Formula; Space group; Method; Average volume of yttrium atoms by Bader partitioning [Å³]; Average volume of cobalt atoms by Bader partitioning [Å³]; Average volume of gallium atoms by Bader partitioning [Å³]; Average volume of carbon atoms by Bader partitioning [Å³]
YCo2GaC; Cmcm; DFT (r2SCAN); 13.8; 13.3; 15.1; 12.8